MgTi$_2$O$_2$(PO$_4$)$_2$ (P2$_1$/c), Er$_{\mathrm{Mg}}$; r2SCAN with HSE06 band edges (remark: further charges may be stable); E$_{ZPL}$ (hole capture, initial charge 0): 3.90 eV; Franck–Condon shift for hole capture at charge 0: 0.92 eV; mean phonon energy of the q → q + 1 hole-capture transition with q = 0: 100 meV; lower bound on the HR factor for hole capture at charge 0: 9.2; classical energy barrier for hole capture by multiphonon emission at charge 0: 2.40 eV; luminescence peak if a centre of charge 0 captures a hole radiatively: 2.98 eV
Mo0.25Sn0.75Ni3 (Pmmn), random alloy; r2SCAN meta-GGA; ΔH$_f$: -0.09 eV atom⁻¹
defect spinel Zn$_2$Ti$_3$O$_8$, Cl$_{\mathrm{O}}$, 24e Wyckoff site, (x, y, z) = (0.11, 0.14, 0.39); HSE06 hybrid DFT (remark: further charges may be stable); (0/+) donor level above the valence band: 3.89 eV; (0/+) donor level below the conduction band: 0.52 eV
C (Fd-3m), P on C's site next to interstitial C; HSE06 hybrid DFT (remark: the host may rearrange around P_C–C_i(-1)); E$_{bind}$ for P$_{\mathrm{C}}^{×}$ + C$_{\mathrm{i}}$′ -> (P$_{\mathrm{C}}$–C$_{\mathrm{i}}$)′ (positive if bound): 5.80 eV
HfS2 (P63/mmc), S vacancy, in the growth that favours it most; r2SCAN+rVV10 with HSE06 band edges (remark: further charges may be stable); formation energy in the +2 charge state with the Fermi level at the valence band maximum: -0.52 eV; formation energy in the +1 charge state with the Fermi level at the valence band maximum: 1.04 eV
YGaS$_3$ (Ama2), Ni$_{\mathrm{Ga}}$, in the growth regime where the defect forms most readily; r2SCAN+rVV10 with HSE06 band edges; formation energy with the Fermi level at midgap: 1.26 eV
cobalt blue (CoAl$_2$O$_4$), (110) slab, terminated by half a plane of Al, with O beneath; r2SCAN+U; surface energy: 2.31 J m⁻²
SrLaSbTe (R3m), O$_{\mathrm{Sb}}$, in the growth regime where the defect forms most readily; r2SCAN+rVV10 with HSE06 band edges; formation energy with the Fermi level at midgap: 0.77 eV
(001)-oriented CrAl$_2$ surface (Pnma), Al-terminated, with Al beneath; r2SCAN meta-GGA; work function φ: 4.05 eV
Ca$_{1.25}$Y$_{0.75}$Ru$_2$O$_7$ (Fd$\bar{3}$m), random mixed crystal; r2SCAN meta-GGA; average magnitude of the local Ru spin moment (atomic spheres): 1.30 μB; average magnitude of the local O spin moment (atomic spheres): 0.06 μB
Na3SiSe4 (P21/c), Na vacancy, site 4e at 0.43 0.61 0.48; r2SCAN+rVV10 with HSE06 band edges (remark: further charges may be stable); zero-phonon transition energy for electron capture by the q = 0 defect: 1.74 eV; relaxation energy for electron capture in charge state 0: 0.51 eV; average phonon energy for electron capture in charge state 0: 32 meV; Huang–Rhys factor (lower bound) for electron capture in the 0 charge state: 16.2; classical activation energy for non-radiative electron capture by a centre of charge 0: 0.73 eV; PL peak position for radiative electron capture by the 0 charge state: 1.22 eV
wurtzite AlN (P63mc), Zn on Al's site next to a vacancy of Al; PBE0 (remark: Zn_Al–v_Al(+1) can rearrange into a lower defect; Zn_Al–v_Al can rearrange into a lower defect); (0/+) donor level above the valence band: 0.89 eV
(11$\bar{1}$)-oriented BaAuSbTe$_3$ surface (P2$_1$/m), terminated by 2 Te, with Au beneath; r2SCAN+rVV10; half the trace of the surface stress tensor (tensile positive): 0.2 N/m
zinc-blende BN, interstitial sulfur diffusion, +2 charge state, unpaired electrons: 2; HSE06 hybrid DFT (remark: If the spin changes on the way, to 0 unpaired electrons, the barrier in r2SCAN could be as low as 4.10 eV; If the spin changes on the way, to 0 unpaired electrons, the barrier in HSE06 could be as low as 4.08 eV; this method missed its lab check); migration energy E$_m$ for 3D transport: 4.94 eV
As2O5 (P41212), self-trapped electron; r2SCAN meta-GGA (remark: no self-trapped carrier was found); polaron self-trapping energy: 0.00 eV
AgTaS$_3$ (Cmcm), N$_{\mathrm{S}}$, Wyckoff site 8f, x = 0, y = 0.33, z = 0.57, optimal growth conditions for forming this defect; r2SCAN with HSE06 band edges; formation energy with the Fermi level at midgap: 2.30 eV